monoclinic Sc4Pt2In5 (P2/m, #10) by DFT-r2SCAN -> wavelength (dip in reflectance) 410 nm, reflectance (dip in reflectance) 46 %
La2AuAl7 (P4mm) by DFT-r2SCAN -> wavelength (dip in reflectance) 480 nm, reflectance (dip in reflectance) 57 %
cubic Nb3Zn3N (Fd-3m, #227) by DFT-r2SCAN -> wavelength (dip in reflectance) 440 nm, reflectance (dip in reflectance) 45 %
tetragonal CuAmOTe (P4/nmm, #129) by DFT-r2SCAN -> wavelength (dip in reflectance) 740 nm, reflectance (dip in reflectance) 15 %
cubic LaScNi4 (F-43m, #216) by DFT-r2SCAN -> wavelength (dip in reflectance) 740 nm, reflectance (dip in reflectance) 59 %
tetragonal ScZnGe2 (I4/mmm, #139) by DFT-r2SCAN -> wavelength (dip in reflectance) 660 nm, reflectance (dip in reflectance) 55 %
C15 Laves phase BaPd2 by DFT-r2SCAN -> wavelength (dip in reflectance) 400 nm, reflectance (dip in reflectance) 42 %
orthorhombic La2NiP (Cmcm, #63) by r2SCAN+rVV10 -> wavelength (dip in reflectance) 400 nm, reflectance (dip in reflectance) 36 %